Calculated properties

Compound & Case & Functional & Result \\
\hline
[Al(H3SiO4)(H2O)5]²⁺ complex in water & octahedral, singlet, ligand bound by 1 O, protonated at O ×3; ligand, in any protonation state: silicate & ωB97M-V/SMD//B3LYP-D4 with no outer waters & intrinsic atomic orbital partial charge on aluminum 1.53 e; H3SiO4 ligand charge (IAO) -0.54 e; average IAO charge per water ligand 0.20 e; q_IAO(most positive H) 0.456 e \\
[Al(C2H3O2)2(H2O)4]+ in aqueous media & octahedral, singlet, ligand bound by 2 carboxyl O; ligand, in any protonation state: acetate & ωB97M-V/SMD//B3LYP-D4 with no outer waters & intrinsic atomic orbital partial charge on aluminum 1.49 e; mean intrinsic atomic orbital charge per acetate ligand -0.57 e; average IAO charge per water ligand 0.16 e; q_IAO(most positive H) 0.450 e \\
[Al(CH3O3S)(H2O)5]²⁺ complex in water & octahedral, singlet, ligand bound by 1 sulfuryl O; ligand, in any protonation state: methanesulfonate & ωB97M-V/SMD//B3LYP-D4 with no outer waters & intrinsic atomic orbital partial charge on aluminum 1.53 e; intrinsic atomic orbital charge on the methanesulfonate ligand -0.62 e; average IAO charge per water ligand 0.22 e; q_IAO(most positive H) 0.461 e \\